Simulation summary

When $\mathrm{Cl_{Te}}$ (next to 6 Sb) in GeSb$_{2}$Te$_{4}$ (R3m, No. 160) (1 in 28) is calculated with DFT-r2SCAN (remark: doubtful: it includes the strain energy of another functional's geometry), the substitutional energy is -0.4 eV.